First-principles data

NbW4Si3C8 [P3m1] by hybrid DFT (HSE06) (remark: doubtful: it includes the strain energy of another functional's geometry) => enthalpy of formation 0.37 eV/atom
AlIn$_{3}$NP$_{3}$ [Amm2, #38] by GAM => enthalpy of formation 0.20 eV/atom
Ti4NiAu3 [P4/mmm] by DFT (r2SCAN) => enthalpy of formation -0.36 eV/atom
ScMnGa [P4/nmm] by DFT (r2SCAN) (remark: doubtful) => enthalpy of formation -0.46 eV/atom
W3Ta2NbAl2 [Pm] by AM05 (remark: doubtful: it includes the strain energy of another functional's geometry) => enthalpy of formation -0.11 eV/atom
Fe$_{5}$Sn [P4/mmm, #123] by DFT (PBEsol) => enthalpy of formation 0.11 eV/atom
LaScP2 [R-3m] by rMS-RPBEl => enthalpy of formation -1.53 eV/atom
MnPtCu2 [P4/mmm] by PET-OMat-S (machine-learned potential) => enthalpy of formation -0.19 eV/atom